Task: estimate the r²SCAN+rVV10 result for 1L CuInP2S6 (CuInP2S6 structure type) (uniform polarization reversal at fixed lattice) (remark: not checked against measurements).
Answer: switching barrier 245.99 meV per 10-atom cell